At the MACE-MPA-0 (machine-learned potential) level, Sr₃Lu₄O₉ [R3] shows a C44 of 43.34 GPa, a Γ-point frequency of the computational cell's topmost phonon branch of 638.3 cm⁻¹, an isotropic Poisson ratio (VRH) of 0.293, a vL (polycrystal) of 5.110 km s⁻¹, a transverse sound velocity vt of the polycrystalline aggregate of 2.763 km s⁻¹ and a Debye characteristic temperature from elastic data of 368.4 K.

According to PET-OMAD-S (machine-learned potential), TiZrSnC [P-6m2] has a C44 of 84.57 GPa, an isotropic Poisson ratio (VRH) of 0.239, a vL (polycrystal) of 5.776 km s⁻¹, a transverse sound velocity vt of the polycrystalline aggregate of 3.384 km s⁻¹ and a Debye characteristic temperature from elastic data of 442.8 K.

According to MACE-MPA-0 (machine-learned potential), Au5Cu4 [I4/mmm] has a C44 of 58.96 GPa, an isotropic Poisson ratio (VRH) of 0.402, a vL (polycrystal) of 3.403 km s⁻¹, a transverse sound velocity vt of the polycrystalline aggregate of 1.376 km s⁻¹ and a Debye characteristic temperature from elastic data of 185.8 K.

According to optB88-vdW, Ba2SbZnN [P4/mmm] has a C44 of 20.83 GPa, an isotropic Poisson ratio (VRH) of 0.273, a vL (polycrystal) of 3.782 km s⁻¹, a transverse sound velocity vt of the polycrystalline aggregate of 2.112 km s⁻¹ and a Debye characteristic temperature from elastic data of 227.8 K.

At the DFT (PBEsol) level, Pb7S5Se2 [R3m] shows a C44 of 13.89 GPa.

According to PET-MAD-S 1.6 (machine-learned potential), BeZnTe₂ [I4̄2d] has a C44 of 40.44 GPa, an isotropic Poisson ratio (VRH) of 0.245, a vL (polycrystal) of 4.120 km s⁻¹, a transverse sound velocity vt of the polycrystalline aggregate of 2.393 km s⁻¹ and a Debye characteristic temperature from elastic data of 268.8 K.

According to DFT (PBEsol), MgCd₂Hg₂Se₅ [R3m] has a C44 of 12.70 GPa, an isotropic Poisson ratio (VRH) of 0.368, a vL (polycrystal) of 3.362 km s⁻¹, a transverse sound velocity vt of the polycrystalline aggregate of 1.536 km s⁻¹ and a Debye characteristic temperature from elastic data of 169.7 K.

According to PET-MAD-S 1.6 (machine-learned potential), HgZn₂S₂Te [P3m1] has a C44 of 15.97 GPa, an isotropic Poisson ratio (VRH) of 0.341, a vL (polycrystal) of 3.772 km s⁻¹, a transverse sound velocity vt of the polycrystalline aggregate of 1.852 km s⁻¹ and a Debye characteristic temperature from elastic data of 213.3 K.

According to PET-OMat-S (machine-learned potential), Al₆BAs₇ [R3m] has a C44 of 36.83 GPa, an isotropic Poisson ratio (VRH) of 0.259, a Vickers hardness (empirical model) of 6.196 GPa, a vL (polycrystal) of 5.821 km s⁻¹, a transverse sound velocity vt of the polycrystalline aggregate of 3.322 km s⁻¹ and a Debye characteristic temperature from elastic data of 390.8 K.

According to PET-OMat-S (machine-learned potential), CsScSeTe [R3m] has a C44 of 20.71 GPa, an isotropic Poisson ratio (VRH) of 0.251, a vL (polycrystal) of 3.484 km s⁻¹, a transverse sound velocity vt of the polycrystalline aggregate of 2.010 km s⁻¹ and a Debye characteristic temperature from elastic data of 207.0 K.

According to SevenNet-0 (machine-learned potential), Li₂Pb₂PSb [R3m] has a C44 of 0.96 GPa and an isotropic Poisson ratio (VRH) of 0.446.

At the rVV10 level, Bi₂Sb₂S₃ [R3̄m] shows a C44 of 25.06 GPa and an isotropic Poisson ratio (VRH) of 0.274.